DFT results

RPBE on rescaled r2SCAN geometries gives a free-standing 0.44 nm diameter [10-10] nanowire of MoP (space group P-6m2, no. 187) (6 atoms per unit cell, composition Mo3P3, T = 300 K, transport along the wire axis) (remark: not checked against measurements; partly reconstructed from the ideal cut) a G_ball (ΔE_F = -0.2 eV) of 0.646 G₀, a G_ball (ΔE_F = -0.1 eV) of 0.976 G₀, a G_ball (ΔE_F = +0.1 eV) of 0.943 G₀ and a G_ball (ΔE_F = +0.2 eV) of 1.46 G₀.

r²SCAN predicts that a free-standing 1.24 nm diameter [111] nanowire of Ta (space group Im-3m, no. 229) (19-atom repeat unit, axial transport at 300 K) (remark: not checked against measurements; magnetic here, unlike the bulk, perhaps spuriously; functionals differ widely on its moments) has a conductance in the ballistic limit of 11.6 G₀, a ballistic Landauer conductance per cross-sectional area G/A of 0.745 ×10¹⁵ S/m², a (G_bal/A)/(G_bal/A)_bulk of 0.437, a relative conductivity σ/σ_bulk (constant-τ approximation, same τ for both) of 0.197 and a percentage of ballistic conductance carried by majority-spin electrons of 53 %.

RPBE on rescaled r2SCAN geometries predicts that a free-standing 1.17 nm diameter [100] nanowire of IrAl (space group Pm-3m, no. 221) (24 atoms per unit cell, composition Al12Ir12, T = 300 K, transport along the wire axis) (remark: not checked against measurements) has a G_ball (ΔE_F = -0.2 eV) of 12.6 G₀, a G_ball (ΔE_F = -0.1 eV) of 11.6 G₀, a G_ball (ΔE_F = +0.1 eV) of 12.0 G₀ and a G_ball (ΔE_F = +0.2 eV) of 12.0 G₀.